Compound & System & Theory & Remark & net Bader charge of the ruthenium atom in the ground state [e] & net Bader charge of the core-ionized ruthenium atom, core-hole charge included [e] \\
\hline
H_fcc/Ru(0001) at θ_H = 1 & surface Ru atom (bonded to H and 9 Ru, and to O of the adsorbate; level with the adsorbate-free surface's top heavy atom) beside reacted O3 (split into H2O2 (with H2 from the slab, on Ru) and O (on Ru)), coverage 0.99 × 10¹⁴ cm⁻² & r2SCAN on r2SCAN+rVV10 geometries & other products may be lower & 0.28 & -0.04 \\
bare RuAl(110) & surface Ru atom (bonded to H, 6 Al and 4 Ru; level with the adsorbate-free surface's top heavy atom; one of 2 alike) beside reacted SiH3Cl (split into SiH (on Ru), 2 × H (on Ru) and Cl (on Al and Ru)), coverage 1.00 per nm² & r2SCAN on r2SCAN+rVV10 geometries & other products may be lower & -1.64 & -1.50 \\